We ran GGA-PBE on orthorhombic ZrTiMo₂Si₄ (Pmm2) and found that its unit-cell parameter a is 3.025 Å, its length of lattice vector b is 7.972 Å, its cell parameter along the c axis is 5.255 Å, its crystal density is 5.809 g cm⁻³ and its average nearest-neighbor distance is 2.590 Å.
We ran GGA-PBE on AlB5P6 (Cm) and found that its unit-cell parameter a is 5.777 Å, its length of lattice vector b is 10.02 Å, its cell parameter along the c axis is 5.768 Å, its crystal density is 2.816 g cm⁻³, its average nearest-neighbor distance is 2.001 Å and its β angle of the conventional unit cell is 109.5 °.
When rhombohedral MgScAlO₄ (R3m) (uniaxial strain ∥ [112̄0]: +0.8%) is calculated with GGA-PBEsol, the unit-cell parameter a is 3.241 Å, the cell parameter along the c axis is 24.78 Å, the crystal density is 3.522 g cm⁻³, the average nearest-neighbor distance is 1.928 Å, the shortest bond length from Mg to its first coordination sphere is 1.952 Å and the maximum first-shell Mg–neighbour separation r_max is 1.979 Å.
When tetragonal RuFe₂Pt (P4/mmm) is calculated with GGA-PBEsol, the unit-cell parameter a is 3.823 Å, the cell parameter along the c axis is 3.489 Å, the crystal density is 13.28 g cm⁻³, the average nearest-neighbor distance is 2.588 Å, the shortest bond length from Ru to its first coordination sphere is 2.588 Å and the maximum first-shell Ru–neighbour separation r_max is 2.703 Å.
We ran GGA-PBEsol on rhombohedral In₅P₃As₂ (R3m) (at 1.5 GPa) and found that its unit-cell parameter a is 4.181 Å, its cell parameter along the c axis is 51.22 Å, its crystal density is 5.247 g cm⁻³, its average nearest-neighbor distance is 2.543 Å, its shortest bond length from As to its first coordination sphere is 2.586 Å and its maximum first-shell As–neighbour separation r_max is 2.610 Å.
When AgAlTe2 (Amm2) (at 2 GPa) is calculated with PBE+D3(BJ), the unit-cell parameter a is 3.876 Å, the length of lattice vector b is 3.845 Å, the cell parameter along the c axis is 13.30 Å, the crystal density is 6.537 g cm⁻³, the average nearest-neighbor distance is 2.753 Å and the shortest bond length from Ag to its first coordination sphere is 2.802 Å.
When monoclinic NaInV₂O₆ (C2/c) is calculated with PBE+U, the unit-cell parameter a is 10.93 Å, the length of lattice vector b is 10.26 Å, the cell parameter along the c axis is 6.048 Å and the β angle of the conventional unit cell is 106.0 °.
We ran rev-vdW-DF2 on SbBN2 (P-3m1) and found that its unit-cell parameter a is 2.861 Å, its cell parameter along the c axis is 15.85 Å, its crystal density is 4.746 g cm⁻³, its average nearest-neighbor distance is 1.843 Å, its shortest bond length from B to its first coordination sphere is 1.652 Å and its maximum first-shell B–neighbour separation r_max is 1.652 Å.